Calculated properties

Task: estimate the PET-OMat-S (machine-learned potential) result for B4P3Sb (space group Amm2, #38) (uniaxially strained by +1.5% along [100], zero transverse strain).
Answer: strain-induced change in total energy 2.602 meV/atom and uniaxial stress (+ tensile, − compressive) 4.088 GPa

Task: estimate the r²SCAN result for BeZn4SeTe4 (space group Imm2, #44) (ε_biax = -1.5% in the (001) plane).
Answer: wavenumber of the lowest-lying optical phonon at the Brillouin zone centre (negative if imaginary) 45.89 cm^-1, mean high-frequency relative permittivity 7.444 and n_avg (long-wavelength limit, mean over directions) 2.728